Crystal	Case	Functional	Remark	Common logarithm of the forward reaction rate coefficient (per second, from the adsorbed state) at 250 °C
hydroxylated monoclinic HfO2(-111), with 2.3 terminal OH and 2.3 bridging OH per nm²	reaction OH* + BuSH → SBu* + H2O (BuSH = butanethiol), 1.31 nm² cell, gas at 10 Pa	transition-state theory on optB88-vdW//r2SCAN+rVV10	r2SCAN+rVV10 missed its lab check on sticking probabilities; a lower path may exist; with estimated vibrations	9.6
clean (110) surface of tungsten	reaction [C5H4N]* + Ru(tmm)(CO)3 → [C5H4N]Ru(tmm)(CO)2* + CO (Ru(tmm)(CO)3 = tricarbonyl(trimethylenemethane)ruthenium) at a full inhibitor layer of pyridine (bound by pyridine → C5H4N* + ½ H2; 4.7 per nm²), less one molecule per cell,, 1.48 nm² cell, gas at 10 Pa	transition-state theory on rev-vdW-DF2//r2SCAN+rVV10	not checked against measurements; a structure isn't fully relaxed; an upper limit; from a constrained structure, not a true saddle; the true top may be higher; with estimated vibrations	-0.2
clean (0001) surface of ruthenium	reaction Ru(C6H6)(chd) → Ru(chd)* + C6H6* (Ru(C6H6)(chd) = (benzene)(1,3-cyclohexadiene)ruthenium) at a full inhibitor layer of bis(dimethylamino)dimethylsilane (bound by SiMe2(NMe2)2 → SiC6H17N2* + ½ H2; 1.9 per nm²), 1.57 nm² cell, gas at 10 Pa	transition-state theory on rev-vdW-DF2//r2SCAN+rVV10	not checked against measurements; from a constrained structure, not a true saddle; the inhibitors move aside, over an unknown barrier; the top may be a constrained point on the way into the layer; with estimated vibrations	-0.9
amorphous SiO2 with 4.1 F per nm²	reaction MoOCl4 → MoOCl3* + Cl* (opening one of the surface's Si-O bonds), 1.45 nm² cell, gas at 10 Pa	transition-state theory on HSE06-D3(BJ)//r2SCAN+rVV10	r2SCAN+rVV10 missed its lab check on sticking probabilities; a higher saddle may lie on the way; one patch of a glass that a learned potential made; the slab has a lower form; with estimated vibrations	-1.1